DFT results

- (100)-oriented NiV$_2$O$_6$·4H$_2$O surface (space group C2/c), outermost layer O, subsurface VH: r2SCAN+U surface energy σ 0.24 J m⁻²
- Au2Ge (space group Pbcn): DFT-r2SCAN average volume per atom 18.9 Å^3/atom
- (001)-oriented NiSb$_2$F$_8$ surface (space group C2/c), outermost layer F, subsurface F, from the bulk band edges: r2SCAN+U valence band maximum below the vacuum level 8.08 eV
- ordered Hg$_{0.25}$Cd$_{0.75}$Te (space group P$\bar{4}$3m), lithium dopant on a mercury site: DFT-HSE06 ε(0/-) − E$_v$ 0.04 eV, E$_c$ − ε(0/-) 1.08 eV
- Sb$_2$S$_{0.75}$Se$_{2.25}$ (space group Pnma), configurationally random alloy: r2SCAN+rVV10 heat of mixing 4.1 meV per atom, ΔH$_{mix}$/[x(1 − x)] 0.036 eV per shared site, density 5.45 g/cc, volume in excess of the Vegard's law prediction 0.4 %
- (011)-oriented ordered NiGe$_{0.5}$Si$_{0.5}$ surface (space group Pmc2$_1$), outermost layer half a layer of Ge, subsurface Ge and 2 Ni and, on the other side, outermost layer half a layer of Ge, subsurface Si: DFT-r2SCAN averaged surface energy E$_{surf}$ 1.73 J m⁻², tensile surface stress averaged over both faces and all in-plane directions 2.1 N/m
- PdV$_2$Se$_4$S$_2$ (space group C2/m): r2SCAN+rVV10 monolayer thickness excluding van der Waals radii 3.39 angstrom, bulk interlayer spacing 5.95 angstrom, shortest distance between atoms in adjacent layers 3.54 angstrom
- vanadium pentoxide (space group Pnma), nitrogen dopant on an oxygen site, Wyckoff position 4c at (0.07, 0.25, 0.54), chemical potentials set by the host's decomposition phases: r2SCAN+rVV10 with HSE06 band edges (remark: further charges may be stable) formation energy (charge +3, Fermi level at VBM) -1.72 eV, formation energy (charge +2, Fermi level at VBM) -0.02 eV, formation energy (charge +1, Fermi level at VBM) 2.12 eV, formation energy (charge 0, Fermi level at VBM) 4.81 eV, formation energy (charge -1, Fermi level at VBM) 6.96 eV
- (10$\bar{1}$0)-oriented Sr$_3$HfTi$_2$O$_9$ surface (space group P$\bar{3}$m1), outermost layer half a layer of O, subsurface SrTiO, 2 O and SrHfO: DFT-r2SCAN outward relaxation of surface O atoms relative to the slab center 0.31 angstrom
- diamond cubic silicon (space group Fd$\bar{3}$m), complex of antimony at a substitutional site and germanium at a substitutional site: DFT-r2SCAN lowest total energy found for defects 3.85 Å apart minus that of the nearest pair in the +1 charge state 0.02 eV, lowest total energy found for defects 4.52 Å apart minus that of the nearest pair in the +1 charge state 0.01 eV, lowest total energy found for defects 5.45 Å apart minus that of the nearest pair in the +1 charge state 0.01 eV
- CaSc2O4 (space group Fd-3m), La on Ca's site: DFT-HSE06 (remark: further charges may be stable) ε(+/0) − E$_v$ 5.52 eV, E$_c$ − ε(+/0) 0.05 eV
- FeNb4S8 (space group P63/mmc), Fe and Nb on each other's sites, charge: 0: DFT-r2SCAN formation energy of a close antisite pair 1.65 eV